DFT results

(101) surface of α-cristobalite SiO$_{2}$ with a single-silanol density of 4.9 nm⁻², C atom (in C13H17O4Zr; bonded to H, 2 C and Zr; C-C 1.41 to 1.42 Å, C-Zr 2.52 Å; one of 4 alike) of the adsorbed product of the step O-Zr(MeCp)2(OMe)* + O3 → O-Zr(MeCp)(OMe)(MeCpO3)* (earlier: Zr(MeCp)2Me(OMe) binds at O-H and loses Me as CH4), at a coverage of 0.61/nm²; r²SCAN ΔSCF on r²SCAN+rVV10 geometries (remark: not checked against measurements; the product may have lower forms); core-level C 1s binding-energy shift (relative to C bonded to H, 2 C and Zr in gaseous Zr(MeCp)2Me(OMe), a mean over 4 such atoms): 0.85 eV; initial-state part of the C 1s shift (relative to C bonded to H, 2 C and Zr in gaseous Zr(MeCp)2Me(OMe), a mean over 4 such atoms): 1.32 eV; final-state (screening) part of the C 1s shift (relative to C bonded to H, 2 C and Zr in gaseous Zr(MeCp)2Me(OMe), a mean over 4 such atoms): -0.47 eV
a-Al$_{2}$O$_{3}$ functionalized with OH at 7.2 groups/nm², C atom (bonded to 3 H and N; one of 4 alike) of intact adsorbed W(NtBu)2(NMe2)2, at a coverage of 0.45/nm²; PBEsol ΔSCF on r²SCAN+rVV10 geometries (remark: not checked against measurements; one small patch, and a learned potential made the glass; the surface is metastable, as it has a lower form; at best metastable, as a reacted form is lower); ΔE$_{B}$(C 1s) w.r.t. C bonded to 3 H and N in gas-phase W(NtBu)2(NMe2)2: -0.89 eV